Simulation summary

[MACE-MPA-0 (machine-learned potential)] SnWO5 (Amm2), on the lattice of IrWO5 (remark: without LO-TO splitting): top optical phonon = 1000 cm-1
[DFT (r2SCAN)] AgAt (F-43m) (remark: without LO-TO splitting): top optical phonon = 88 cm-1
[optB88-vdW] ZnSn2 (Fm-3m) (remark: without LO-TO splitting): top optical phonon = 109 cm-1
[DFT (PBEsol)] Sc2FeCuCo4C2 (I4/mmm), 2 GPa (remark: without LO-TO splitting): top optical phonon = 733 cm-1
[SevenNet-l3i5 (machine-learned potential)] ScTaGa (P4/nmm) (remark: without LO-TO splitting): top optical phonon = 217 cm-1
[hybrid DFT (HSE06)] AgIn2S3I (Cm) (remark: without LO-TO splitting): top optical phonon = 328 cm-1
[DFT (PBEsol)] InHCl (I4/mmm), 4 GPa (remark: doubtful: two programs disagree under PBEsol; without LO-TO splitting): top optical phonon = 4017 cm-1
[DFT (r2SCAN)] Sc2IrCu (Fm-3m), (110) in-plane biaxial strain of +0.8% (remark: without LO-TO splitting): top optical phonon = 270 cm-1